According to r²SCAN+rVV10, SiH(NMe2)3 adsorbed on a free monolayer of WS2 (not dissociated, surface concentration 0.72E14 cm-2) has a smallest interatomic distance between non-bonded adsorbate H and surface S atoms of 2.84 Å.